DFT results

[r²SCAN] Ti19N20 in I4/m: bulk modulus B0 = 284 GPa